crystal; symmetry; system; theory; remark; result
rutile VO₂; No. 136; phosphorus-on-oxygen substitution (P_O), 1 in 16; DFT-PBEsol; -; substitution energy 5.77 eV
(010)-oriented CaZnAs surface; No. 12; 6.3 Å film; hybrid DFT (HSE06); -; valence band maximum below the vacuum level 3.66 eV
In₅N₂PAs₂; No. 160; -; r²SCAN+SOC; -; D(E) averaged from about 0.2 eV below to about 0.2 eV above EF 0.076 states/eV per atom
Ga₂AlNP₂; No. 8; indium-on-gallium substitution (In_Ga) (site 1 of 4), 1 in 12; rev-vdW-DF2; -; theoretical occupied-unoccupied gap 0.050 eV
In₄Ga₄S₃Se₅; No. 156; neutral missing gallium atom (V_Ga) (next to 1 In and 3 S), 48-atom cell; N12; doubtful: the moment doesn't fit the electron count, so bands are partly filled on this k-mesh; "net magnetic moment of the simulation cell (spin only) 0.618 μ_B; largest atomic spin magnetic moment 0.041 μ_B"
Hf₃Rh₂NiGa₂Al; No. 8; neutral missing hafnium atom (V_Hf) (site 2 of 2), 27-atom cell; SG4; -; D(E) averaged from about 0.4 eV below to about 0.4 eV above EF 0.585 states/eV per atom
ZrMoN₂; No. 62; carbon-on-nitrogen substitution (C_N) (next to 3 Mo and 3 Zr), 1 in 16; DFT-PBEsol; -; substitution energy 1.23 eV
Mn3Ni; I4/mmm; (100) surface, 7.0 Å film; DFT-PBEsol; doubtful; net magnetic moment μ 0.67 Bohr magnetons per atom
HfS₂Cl₂; No. 12; 2D sheet, 1 layer; HSE06+D3; -; EA 3.95 eV
CsRb₂LaF₆; No. 12; -; hybrid DFT (HSE06); -; minimum distance between any two atoms 2.328 Å
ZrNb₃O₆; No. 148; -; DD-RSH-CAM; -; "theoretical width of the largest electronic gap close to EF 2.323 eV; theoretical occupied-unoccupied gap 2.323 eV"
Cr2Co; I4/mmm; (001) surface, 11.1 Å film; optB88-vdW; -; theoretical bandgap 0.00 eV
(100)-oriented HfVO₄ surface; No. 12; 18.1 Å film; vdW-DF-cx; -; valence band maximum below the vacuum level 4.27 eV
(11-20)-oriented ScInAl surface; No. 187; 9.3 Å film; hybrid DFT (HSE06); doubtful: it includes the strain energy of another functional's geometry; specific surface energy 0.91 J/m2
(010)-oriented TiSiO₄ surface; No. 65; 6.3 Å film; DFT (r2SCAN); -; "nearest-neighbor distance averaged over all atoms 1.778 Å; slab thickness d between the centres of the outermost atoms 5.686 Å; minimum distance between any two atoms 1.680 Å"
KNaMg₂P₂; No. 99; neutral missing magnesium atom (V_Mg), 24-atom cell, from the pure elements; DFT (r2SCAN); -; formation energy E_f 3.71 eV
LuPtAs; P63/mmc; Au substituting for Pt, 1 in 12; MACE-MPA-0 (machine-learned potential); -; substitution energy 0.76 eV
D019 WIr₃; -; ruthenium-on-tungsten substitution (Ru_W), 1 in 6; r²SCAN+D3(BJ); -; substitution energy 1.70 eV
InAl₂AsSb₂; No. 44; -; DFT-PBEsol; -; V/N 28.5 Å³/atom
SiSn; No. 69; neutral missing tin atom (V_Sn), 32-atom cell, Sn-rich; SevenNet-0 (machine-learned potential); -; formation energy E_f 0.69 eV
Ca2Pt3AlGe4; P-4m2; -; DFT (r2SCAN); -; "unit cell dimension a 4.154 Å; c 10.87 Å"
GaGe₃C₃N; No. 6; -; hybrid DFT (HSE06); -; Debye temperature ΘD from the average sound velocity 727.3 K
Ta₂Ti₃C₅; No. 166; neutral missing carbon atom (V_C) (next to 3 Ta and 3 Ti), 40-atom cell, from the pure elements; r²SCAN+SOC; doubtful: it includes the strain energy of another functional's geometry; formation energy E_f 1.00 eV
Rh₇Co; No. 225; iridium-on-rhodium substitution (Ir_Rh) (next to 12 Rh), 1 in 28; DFT-PBEsol; not the ground state; "D(E) averaged from about 0.4 eV below to about 0.4 eV above EF 1.350 states/eV per atom; degree of spin polarisation around EF 0.61 %; net magnetic moment of the simulation cell (spin only) 12.34 μ_B; largest atomic spin magnetic moment 1.868 μ_B"